Ca2CoB2O6 in C2/m, No. 12 by r²SCAN+U (remark: without LO-TO splitting) -> highest-frequency Γ mode without LO–TO splitting 1295 cm-1
DyKS2 in R-3m, No. 166 by r²SCAN+rVV10 (remark: without LO-TO splitting) -> highest-frequency Γ mode without LO–TO splitting 280 cm-1
lanthanum indium oxide in P63/mmc, No. 194 by r2SCAN meta-GGA (remark: without LO-TO splitting) -> highest-frequency Γ mode without LO–TO splitting 635 cm-1
RbOsF6 in R-3m by r2SCAN meta-GGA (remark: has imaginary modes; without LO-TO splitting) -> highest-frequency Γ mode without LO–TO splitting 680 cm-1
AlVO4 in C2/m by r2SCAN meta-GGA (remark: without LO-TO splitting) -> highest-frequency Γ mode without LO–TO splitting 981 cm-1
KCo(HCO2)3 in P6322 by r²SCAN+U (remark: without LO-TO splitting) -> highest-frequency Γ mode without LO–TO splitting 3033 cm-1
Ba2HI2F in P-4m2, No. 115 by r²SCAN+rVV10 (remark: without LO-TO splitting) -> highest-frequency Γ mode without LO–TO splitting 788 cm-1
CH6N2 in P21/c, No. 14 by r²SCAN+rVV10 (remark: without LO-TO splitting) -> highest-frequency Γ mode without LO–TO splitting 3496 cm-1
trilead bis(orthophosphate) in C2/c, No. 15 by r2SCAN meta-GGA (remark: without LO-TO splitting) -> highest-frequency Γ mode without LO–TO splitting 1053 cm-1
hexagonal barium dibromide by r²SCAN+rVV10 (remark: without LO-TO splitting) -> highest-frequency Γ mode without LO–TO splitting 145 cm-1
VCaO3 in P-1, No. 2 by r²SCAN+U (remark: has imaginary modes; without LO-TO splitting) -> highest-frequency Γ mode without LO–TO splitting 708 cm-1
Ba4As2S in I-42d, No. 122 by r²SCAN+rVV10 (remark: without LO-TO splitting) -> highest-frequency Γ mode without LO–TO splitting 179 cm-1